A substitutional Zn impurity at the Ir site (site 1 of 2) in NbIr (Pmma) (substitution level 1/12) was studied in r2SCAN meta-GGA (remark: doubtful: the average over energy may be far from the value at the Fermi level itself, and can even change the other way), where its near-Fermi-level density of states (DOS, window half-width ≈ 0.4 eV) equals 0.789 states/eV per atom.
SrAgAl<sub>6</sub> (P4/mmm) was studied in HSE06 hybrid DFT, where its near-Fermi-level density of states (DOS, window half-width ≈ 0.4 eV) equals 0.231 states/eV per atom.
Within MS-PBEl, a neutral Ar interstitial defect in Cs<sub>2</sub>NaVI<sub>6</sub> (P-3m1) (cell size N<sub>atoms</sub> = 30) (remark: doubtful: the cells may be in different spin or electronic states, so their differences needn't come from the stated change) is found to have a near-Fermi-level density of states (DOS, window half-width ≈ 0.4 eV) of 0.155 states/eV per atom.
A neutral Ni vacancy in NbCo4Ni (F-43m) (24-atom cell) was studied in v2-sregTM, where its near-Fermi-level density of states (DOS, window half-width ≈ 0.4 eV) equals 1.146 states/eV per atom, its DOS spin polarization near E<sub>F</sub> equals -54.12 %, its total magnetic moment per cell equals 19.99 μB and its max. atomic spin moment m<sub>s</sub> equals 1.420 μB.
Co substituting for Ni in Hf3PdNi2Al3 (P-62m) (25% Co) was studied in HSE06 hybrid DFT, where its near-Fermi-level density of states (DOS, window half-width ≈ 0.4 eV) equals 0.304 states/eV per atom.
CsNaCd<sub>2</sub>Sb<sub>2</sub> (C2/m) was studied in WC, where its near-Fermi-level density of states (DOS, window half-width ≈ 0.4 eV) equals 0.173 states/eV per atom.
Within r²SCAN+SOC, a neutral vacant Al site in La<sub>5</sub>GaAl<sub>2</sub> (I4/mcm) (cell size N<sub>atoms</sub> = 32) is found to have a near-Fermi-level density of states (DOS, window half-width ≈ 0.4 eV) of 1.024 states/eV per atom.
Within r²SCAN+rVV10, HfZr<sub>3</sub>Fe<sub>4</sub>Cu<sub>2</sub> (P1) is found to have a near-Fermi-level density of states (DOS, window half-width ≈ 0.4 eV) of 0.991 states/eV per atom and a mixing enthalpy with respect to C2/c Zr<sub>2</sub>Fe<sub>2</sub>Cu and C2/c Hf<sub>2</sub>Fe<sub>2</sub>Cu of 0.782 meV/atom.
Within HSE06 hybrid DFT, a substitutional Hf impurity at the Zr site (3-fold site) in Zr<sub>3</sub>GeN<sub>2</sub> (P6<sub>3</sub>/mmc) (substitution level 1/18) is found to have a near-Fermi-level density of states (DOS, window half-width ≈ 0.4 eV) of 0.280 states/eV per atom.
Within vdW-DF-cx, a substitutional Ag impurity at the Pd site (site 1 of 2) in Sr<sub>8</sub>Pd<sub>5</sub>Au (I-4) (5% Ag doping) is found to have a near-Fermi-level density of states (DOS, window half-width ≈ 0.4 eV) of 0.451 states/eV per atom.
A substitutional Sc impurity at the Nb site in Heusler NbCo<sub>2</sub>Al (Fm-3m) (substitution level 1/8) was studied in DFT (PBEsol), where its near-Fermi-level density of states (DOS, window half-width ≈ 0.4 eV) equals 0.528 states/eV per atom, its DOS spin polarization near E<sub>F</sub> equals 30.82 %, its total magnetic moment per cell equals 13.96 μB and its max. atomic spin moment m<sub>s</sub> equals 0.956 μB.
Within TASK, HfZrGe2As2 (P4mm) is found to have a near-Fermi-level density of states (DOS, window half-width ≈ 0.4 eV) of 0.279 states/eV per atom.
Within r2SCAN meta-GGA, Ba4Sb3As (P1) is found to have a near-Fermi-level density of states (DOS, window half-width ≈ 0.4 eV) of 0.212 states/eV per atom and a mixing enthalpy with respect to C2/m BaSb and C2/m BaAs of 15.68 meV/atom.
Within DFT (PBEsol), a neutral Mn vacancy (site 1 of 4) in TiTa3Mn8 (P3m1) (36-atom cell) is found to have a near-Fermi-level density of states (DOS, window half-width ≈ 0.4 eV) of 1.329 states/eV per atom and a max. atomic spin moment m<sub>s</sub> of 0.000 μB.
Within DFT (PBEsol), Rh<sub>3</sub>Sn<sub>4</sub> (R-3m) is found to have a near-Fermi-level density of states (DOS, window half-width ≈ 0.4 eV) of 0.459 states/eV per atom.
Within AM05, CuNiZn<sub>2</sub>Ge (P2/m) is found to have a near-Fermi-level density of states (DOS, window half-width ≈ 0.4 eV) of 0.283 states/eV per atom.
Within r2SCAN meta-GGA, ZrPt<sub>6</sub>Ag (P4/mmm) is found to have a near-Fermi-level density of states (DOS, window half-width ≈ 0.4 eV) of 0.745 states/eV per atom.
A neutral H interstitial defect in SnPtSSe<sub>3</sub> (P3m1) (cell size N<sub>atoms</sub> = 24) was studied in rev-vdW-DF2, where its near-Fermi-level density of states (DOS, window half-width ≈ 0.4 eV) equals 0.272 states/eV per atom.
Within r2SCAN meta-GGA, Au<sub>5</sub>Ag<sub>2</sub>Zn<sub>5</sub> (C2/m) is found to have a near-Fermi-level density of states (DOS, window half-width ≈ 0.4 eV) of 0.274 states/eV per atom.
Within DFT (PBEsol), a neutral H interstitial defect in MnPd<sub>2</sub>Au (P4/mmm) (cell size N<sub>atoms</sub> = 32) is found to have a near-Fermi-level density of states (DOS, window half-width ≈ 0.4 eV) of 0.372 states/eV per atom, a DOS spin polarization near E<sub>F</sub> of 23.79 %, a total magnetic moment per cell of 35.21 μB and a max. atomic spin moment m<sub>s</sub> of 4.003 μB.
Within r²SCAN+SOC, a substitutional Pb impurity at the Al site in NiCuZnAl (P4mm) (substitution level 1/8) is found to have a near-Fermi-level density of states (DOS, window half-width ≈ 0.4 eV) of 0.341 states/eV per atom.
Y2Al3Si2 (C2/m) was studied in mBEEF, where its near-Fermi-level density of states (DOS, window half-width ≈ 0.4 eV) equals 0.268 states/eV per atom.
TaWSi (Pnma) was studied in r²SCAN+SOC, where its near-Fermi-level density of states (DOS, window half-width ≈ 0.4 eV) equals 0.558 states/eV per atom.
A substitutional Bi impurity at the Ti site (next to 2 C and 4 N) in TiHfCN (Pmm2) (substitution level 1/8) was studied in SCAN+rVV10, where its near-Fermi-level density of states (DOS, window half-width ≈ 0.4 eV) equals 0.238 states/eV per atom.